When manganese on Al sites in the Al3Sc(111) / N-terminated WC-type TaN(0001) coincidence interface (0.87 nm² of interface per solute atom, surface cell ratio 1:4, relative rotation 0°, residual TaN strain -1.6% / -1.6%) is calculated with DFT-r2SCAN (remark: not checked against measurements; an idealized interface, with no sites tried inside the TaN; the conductor would break within itself first; the fracture surfaces are metastable), the energy to move a solute from a substitutional site in bulk Al3Sc to the Al3Sc fracture surface (negative if bound) is 0.24 eV.